Task: estimate the r2SCAN molecular dynamics result for one impact of a neutral 25 eV Ar atom on β-Si₃N₄(0001), 6.0 nm⁻² NH₂ + 6.0 nm⁻² NH, + 2.7 nm⁻² HCl (incident along the normal, on a line that passes 1.67 Å from Cl 1.9 Å above the top and 1.51 Å from H 0.5 Å above the top, slab at 0 K, depths below the host's highest atom, negative above it) (remark: one trajectory, not a mean).
Answer: E_kin,proj(t = 201.1 fs) 5.75 eV

Q: What does LAK on r2SCAN geometries give for an O atom (bonded to 2 In and 2 Zn; to 1 In and 3 Zn without the defect; 3.03 Å from the defect) at an O vacancy with one H 3.9 Å away (charge -1; as H on metal; the missing O was bonded to 1 In and 3 Zn; the metals nearest to the vacant site are In at 1.7 Å, Zn at 1.8 Å, In at 2.4 Å, In at 2.5 Å and Zn at 3.2 Å) in amorphous indium zinc oxide with an atomic In:Zn ratio of 1:2 (remark: such values missed their lab check; a learned potential made the glass; it may ionize in a larger cell; metals trap two of the electrons, and in HSE06 such forms are almost never as stable as charge +1; includes a lasting rearrangement of the glass)?
A: The C_Q (e²qQ/h) of ¹⁷O is 2.69 MHz.

Q: What does DFT-r2SCAN give for an O atom (bonded to 3 Ga; 2.43 Å from the defect) at an O vacancy with one H 2.1 Å away (charge -1; as H on metal; the missing O was bonded to 3 Ga; the metals nearest to the vacant site are Ga at 1.4 Å, Ga at 1.6 Å, Ga at 2.2 Å, Ga at 3.2 Å and Ga at 3.6 Å) in amorphous Ga2O3 (remark: such values missed their lab check; a learned potential made the glass; metals trap two of the electrons)?
A: The C_Q (e²qQ/h) of ¹⁷O is 5.10 MHz and the asymmetry parameter of the nuclear quadrupole interaction is 0.59.

Q: What does DFT-r2SCAN give for C on O's site next to C on Si's site in α-quartz SiO2 [P3221] (in its lowest form at each charge) (remark: not checked against measurements)?
A: The transition level ε(+2/+1) measured from the VBM is 0.96 eV, the linear pressure coefficient of ε(+2/+1) − E_VBM is 42 meV/GPa and the linear pressure coefficient of E_CBM − ε(+2/+1) is 51 meV/GPa.